Calculated properties

PBEsol gives Y5SbP4 [Immm] (+6.75% shear strain between [010] and [001]) (remark: without LO-TO splitting) a highest phonon wavenumber at q = 0 (without LO–TO splitting) of 301 cm^-1.
HSE06 gives tetragonal TaYGe [P4/nmm, no. 129] (on the lattice of YZrGe) a D(E) averaged from about 0.2 eV below to about 0.2 eV above E_F of 0.814 states/eV per atom.